Simulation summary

When a Ga atom (bonded to 4 O; to 5 O without the defect; 2.44 Å from the defect) at an O vacancy (charge +2; the missing O was bonded to 1 In and 2 Ga; nearest metals Ga at 2.2 Å, Ga at 2.4 Å, Ga at 2.8 Å, Ga at 2.8 Å and In at 2.9 Å) in a-InGaO (In:Ga = 1:5) is calculated with r2SCAN meta-GGA (remark: such values missed their lab check; a learned potential made the glass), the ⁷¹Ga C_Q is -15.7 MHz and the η (EFG) is 0.72.
We ran PBE0-D3(BJ)/SMD//B3LYP-D4 on the aqueous cleavage of the Ti-N bond of Ti(OH)3-NHTi(OH)3 (a cluster model of the oxidised surface of a nitride of Ti) by NH2OH (by its O) (3 additional explicit H₂O, etchant at 1 mol L⁻¹, path starting with binding of the new group at the metal center) (remark: this method missed its lab check; no saddle was found, so a constrained structure stands in for it; includes the metal's uptake of water; the metal may hold too few waters; forms with a further bridge, which can be much lower, were left out) and found that its Gibbs energy of the Ti–N cleavage transition state (TS2) at 25 °C measured from the reactants at infinite separation is -10.3 kJ/mol.
When the reaction Ir(acac)(CO)2* → Ir(acac)(CO)* + CO* on Ir(211) precovered with 1.6 acac per nm² (1.82 nm² cell, acac: acetylacetonate) is calculated with rev-vdW-DF2 (remark: the layer has a lower arrangement that the search missed; the layer rearranges into a higher form than its reference, and a lower one may exist; the search may have missed a lower arrangement of the layer), the d(Ir–C) at the transition state for the bond being cleaved is 2.27 Å, the imaginary frequency of the transition state (magnitude, rigid slab) is 107 cm⁻¹, the total net Bader charge of the adsorbed species in the TS geometry is -0.42 e and the ZPE difference between transition state and initial state is -0.01 eV.
We ran HSE06 hybrid DFT on an O vacancy with added 2 F near the interface of HfO2 on Ge(001) (0.4 Å into the amorphous HfO2 from interface 1, the upper (001) face of Ge against HfO2) (remark: one site in one model; includes a wider rearrangement of the stack; not checked against measurements) and found that its energy released on binding 2 free F atoms at constant charge 0 is 10.16 eV, its energy released on binding 2 free F atoms at constant charge -1 is 10.08 eV, its energy released on binding 2 free F atoms at constant charge -2 is 10.04 eV, its dissociation energy into 2 free F atoms, Fermi level at the VBM of Ge is 10.16 eV, its binding energy of 2 F atoms with respect to free atoms, positive for bound, Fermi level at the middle of the Ge band gap is 10.16 eV and its binding energy relative to 2 free F atoms (positive if bound), Fermi level at the CBM of Ge is 10.16 eV.
When the Te-vacancy pair (Te_As–V_As) in gallium(III) arsenide (μ_tot(q = +1) = 1 μB, μ_tot(q = 0) = 0 μB) is calculated with HSE06 hybrid DFT (remark: one charge is never the lowest (negative U)), the mass-weighted lattice relaxation ΔQ between the +1 and 0 charge states is 11.30 amu^½ Å and the maximum ionic displacement between the +1 and 0 charge states is 0.91 Å.
When Ga on Mg's site next to a vacancy of Mg in MgO in Fm-3m (charge 0, spin 1/2, about Cs symmetry, nucleus: Ga with 6 O at 1.95 to 2.13 Å, part of the defect, 4.6 Å from the atom with the most spin) is calculated with r²SCAN on HSE06 geometries (remark: HSE06, which gave the structure, may spread the hole too far; the isotropic part lacks core polarization; in a test radical the isotropic part was over 25% off the all-electron value), the isotropic hyperfine parameter a(⁶⁹Ga) is -3.20 MHz and the dipolar hyperfine coupling T(⁶⁹Ga) (A∥ = A_iso + 2T) is 0.24 MHz.
We ran DD-r²SCAN on P on Si's site next to Ti on Hf's site in HfSiO4 in I41/amd (in its lowest form at each charge) (remark: not checked against measurements) and found that its relaxation volume ΔV_rel of the 0 charge state is -3.6 Å3.
We ran ωB97M-V/SMD//B3LYP-D4 on TS1 for Ta-O cleavage of TaO(OH)2-OTaO(OH)2 (Ta2O5 cluster model) by aqueous F⁻ (2 further explicit waters, etchant at 1 mol/L, a path on which the metal first binds the new group; at this point: Ta-F forms) and found that its Ta(central)–O(leaving) Wiberg index is 1.02, its partial charge on the central Ta from IAO population analysis is 1.98 e, its intrinsic atomic orbital (IAO) charge of the departing oxygen is -0.84 e and its Wiberg bond order of the Ta–F bond being formed is 0.07.